{"formula": "Pt2TiIn", "sg": "Pmmn", "xc": "r2SCAN", "average Bader volume of Pt [Å³]": 20.6, "average Bader volume of Ti [Å³]": 9.7, "average Bader volume of In [Å³]": 14.8}